Calculated properties

gas-phase dissociative electron attachment e⁻ + c-C3F6 → C3F5 (SMILES F[C]1C(F)(F)C1(F)F) + F⁻, parent molecule: hexafluorocyclopropane by B2GP-PLYP-D3(BJ)//ωB97X-D3(BJ) (remark: not checked against measurements) → thermochemical threshold energy at 0 K 1.55 eV
(2×2)-O/Ru(0001) (0.25 ML, hcp hollow), C atom (bonded to 3 H and Si; one of 3 alike) of intact adsorbed trimethyl(pyrrolidino)silane, coverage = 0.99/nm2 by RPBE ΔSCF on r²SCAN+rVV10 geometries (remark: not checked against measurements; the hole is probably overscreened in this small cell; a charge-transfer final state, so the main line may lie higher) → core-level C 1s binding-energy shift (relative to C bonded to 3 H and Si in gaseous SiMe3(NC4H8), after adding the adsorbate-free surface's work function) 0.24 eV
gas-phase dissociative ionization e⁻ + AlMe(NMe2) → AlMe + NMe2⁺ + 2 e⁻ by CCSD(T)//ωB97X-D3(BJ) (remark: not checked against measurements; a ground state's spin is unsure; the ion is taken intact, though it has a lower isomer) → thermochemical threshold energy at 0 K 11.34 eV
aqueous conversion of [Pb(HPO4)(H2O)3] (seesaw, singlet, ligand bound by 1 phosphoryl O, protonated at phosphoryl O) to [Pb(HPO4)(H2O)5] (pentagonal pyramidal, singlet, ligand bound by 1 phosphoryl O, protonated at phosphoryl O), balanced by liquid water; ligand, in any protonation state: phosphate by ωB97M-V/SMD//B3LYP-D4 with 12 explicit outer waters and a learned potential's vibrations (remark: not checked against measurements; unsure by about 10 kJ/mol) → standard Gibbs energy change at 25 °C 0.0 kJ/mol